{"compound": "SrRh2As2", "space_group": "P21/c", "method": "DFT-HSE06", "density of states within about 0.4 eV of the Fermi energy [states/eV per atom]": 0.267}
{"compound": "PtNi12Sb3", "space_group": "P4/mmm", "method": "DFT-PBEsol", "density of states within about 0.4 eV of the Fermi energy [states/eV per atom]": 1.167}